First-principles data

According to DFT (PBEsol), TiCo2Ge (Fm-3m) (+2% biaxial strain in the (110) plane) has a density of electronic states g(E) within roughly 0.2 eV on either side of the Fermi level of 0.412 states/eV per atom, a Fermi-surface average of v$_F$ of 2.539 10⁵ m/s, a spin polarization near E$_F$ of 26.43 %, a maximum local spin moment of 1.022 μ_B, an energy difference ΔE with respect to the unstrained lattice of 10.54 meV atom⁻¹ and a direction-averaged in-plane stress σ$_{ip}$ (positive for tension) of 6.787 GPa. According to WC, rock-salt GaTe (Fm-3m) (-2% uniaxial strain along [111]) has a density of electronic states g(E) within roughly 0.2 eV on either side of the Fermi level of 0.406 states/eV per atom and a Fermi-surface average of v$_F$ of 11.25 10⁵ m/s.